## orthorhombic KBe4AlAsP3 (Imm2)
r2SCAN+rVV10 results
volume per atom: 17 A^3/atom

## tetragonal Mn2FeO3 (I-4m2), start: HSE06
DFT (HSE06) results
bandgap of the HSE06 calculation used as input to G0W0: 0.87 eV

## tetragonal V5WSi2 (P-4m2)
linear response in r2SCAN results
λ: 0.98

## B-type Y2O3, wavelength: 193, thickness: 2000, diameter: 50, bias: 3, gap: HSE06, bands: semilocal
HSE06, with r2SCAN's spin-orbit correction results
computed band gap energy E_g of the photodiode material: 5.60 eV

## tetragonal Ba2IrH5 (P4/nmm)
Meep, on r2SCAN with the gap of HSE06 results
wire grid polarizer contrast ratio at 248 nm: 16.4 dB
pass-axis transmittance of the wire grid at 248 nm: 57 %

## PdP2 (Cmce)
r2SCAN, with independent particles results
thin-film extinction coefficient (k) at λ = 365 nm: 2.56
film RI at 365 nm: 3.10

## hexagonal MoRe3Os4 (P-6m2)
r2SCAN results
bulk modulus: 393 GPa

## trigonal Tl4Ge8S3 (P-3m1), wavelength: 850, thickness: 1500, diameter: 20, bias: 2, gap: HSE06, bands: hse06
AMSET (on HSE06's bands) results
μ_n (photodiode): 420.9 cm²/(V s)
μ_h (photodiode): 117.1 cm²/(V s)